Formula  Space group  System  Functional  Remark  Result
Fe4CoNi11  P4/mmm  Pd substituting for Ni (site 1 of 4), 9.09% Pd  HISS  doubtful: the cell isn't fully relaxed  density of states within about 0.4 eV of the Fermi level 0.263 states/eV per atom; spin polarisation near the Fermi level -33.35 %; net spin moment of the cell 23.28 μB; largest spin moment on one atom 3.534 μB
FeSrO2Cl  C2/m, no. 12  -  PBEsol  not the ground state; doubtful: the moment doesn't fit the electron count, so bands are partly filled on this k-mesh  density of states within about 0.4 eV of the Fermi level 0.413 states/eV per atom; spin polarisation near the Fermi level -44.66 %; largest spin moment on one atom 3.100 μB
L10 CuAu  P4/mmm, no. 123  substitutional cadmium impurity at the gold site, 1 in 16  r2SCAN+SOC  -  density of states within about 0.4 eV of the Fermi level 0.281 states/eV per atom
GaAl3Pd10Mg2  Amm2, no. 38  -  r2SCAN  -  density of states within about 0.4 eV of the Fermi level 0.333 states/eV per atom; energy of mixing from MgPd5Al2 and MgPd5Ga2 in the I4/mmm structure 0.015 meV/atom
TiZr4HfN6  Pm, no. 6  neutral zirconium-site vacancy (site 4 of 4), 24-atom cell  AM05  -  density of states within about 0.4 eV of the Fermi level 0.303 states/eV per atom
PdRh6Cr  P4/mmm, no. 123  -  TASK  doubtful  density of states within about 0.4 eV of the Fermi level 1.059 states/eV per atom; spin polarisation near the Fermi level -23.89 %; largest spin moment on one atom 3.297 μB
Al2ZnPtCa  I4mm, no. 107  -  HISS  -  density of states within about 0.4 eV of the Fermi level 0.406 states/eV per atom
NbZnF6  P312, no. 149  -  AM05  -  density of states within about 0.4 eV of the Fermi level 0.966 states/eV per atom
Ta4SrLi3O12  Im-3, no. 204  substitutional zinc impurity at the lithium site, 1 in 6  PBEsol  -  density of states within about 0.4 eV of the Fermi level 0.176 states/eV per atom
SnInTi4C2  P-6m2, no. 187  substitutional zinc impurity at the indium site, 1 in 4  r2SCAN  -  density of states within about 0.4 eV of the Fermi level 0.391 states/eV per atom
InIr2Sc4  R-3m, no. 166  neutral indium-site vacancy, 49-atom cell  SG4  -  density of states within about 0.4 eV of the Fermi level 0.680 states/eV per atom
MnMoPtNi  Pmmm  -  WC  doubtful  density of states within about 0.4 eV of the Fermi level 0.873 states/eV per atom; spin polarisation near the Fermi level -11.21 %; largest spin moment on one atom 1.951 μB
La3Sb2S  P-3m1, no. 164  neutral antimony self-interstitial, 24-atom cell  PBEsol  doubtful: the average over energy may be far from the value at the Fermi level itself, and can even change the other way  density of states within about 0.4 eV of the Fermi level 0.381 states/eV per atom
NiCuSr2GeSi  Pmm2, no. 25  -  LAK  -  density of states within about 0.4 eV of the Fermi level 0.543 states/eV per atom
6R-tantalum disulfide  -  substitutional carbon impurity at the sulfur site (site 3 of 4), 1 in 16  HSE06+D3(BJ)  -  density of states within about 0.4 eV of the Fermi level 0.319 states/eV per atom
WTa3Se8  Cm, no. 8  neutral selenium-site vacancy (site 4 of 8), 36-atom cell  r2SCAN  -  density of states within about 0.4 eV of the Fermi level 0.314 states/eV per atom
Al9CaSr4  R-3m, no. 166  substitutional gallium impurity at the aluminum site (site 1 of 3), 11.1% Ga  r2SCAN  -  density of states within about 0.4 eV of the Fermi level 0.426 states/eV per atom
Hf2V3Fe  R-3m  Ta substituting for Hf, 1 in 8  optB88-vdW  -  density of states within about 0.4 eV of the Fermi level 0.973 states/eV per atom
GaAu3Mg4  P4/mmm, no. 123  -  PBEsol  -  density of states within about 0.4 eV of the Fermi level 0.310 states/eV per atom
Sn2ZnSr  P21/m, no. 11  substitutional gallium impurity at the zinc site, 12.5% Ga  r2SCAN+SOC  -  density of states within about 0.4 eV of the Fermi level 0.247 states/eV per atom
Al4Cu2Ag  R-3m, no. 166  neutral copper-site vacancy, 28-atom cell  LDA  -  density of states within about 0.4 eV of the Fermi level 0.304 states/eV per atom
CuUCsS3  Cmcm, no. 63  substitutional nitrogen impurity at the sulfur site (6-fold site), 1 in 18  SOGGA  -  density of states within about 0.4 eV of the Fermi level 0.932 states/eV per atom; spin polarisation near the Fermi level 94.33 %; net spin moment of the cell 11 μB; largest spin moment on one atom 1.956 μB
PtBaP2  P2/m, no. 10  -  r2SCAN+SOC  -  density of states within about 0.4 eV of the Fermi level 0.104 states/eV per atom
Sn4S5Te3  P3m1, no. 156  -  LDA  -  density of states within about 0.4 eV of the Fermi level 0.294 states/eV per atom